Computed values

With DD-PBE0 on r²SCAN geometries, we obtain for a single In impurity atom in H-free SiOC glass with 9% C (Fermi energy at midgap) (remark: not checked against measurements; the glass is a bond-switching model) an equilibrium charge state of 1 e.
With HSE06 on r²SCAN geometries, we obtain for Si substituting for In at the In core of a 30° Shockley partial in InP (indium(III) phosphide) (space group F-43m, No. 216) (Burgers vector 1/6⟨112⟩, line along ⟨110⟩, glide plane (111), core structure: glide set, with its core atoms paired along the line, one defect per 16.7 Å of line) (remark: not checked against measurements) a thermodynamically stable defect charge state at the core, EF at 65% of the band gap above the VBM of 1 e and a thermodynamically stable defect charge state in bulk, EF at 65% of the band gap above the VBM of 1 e.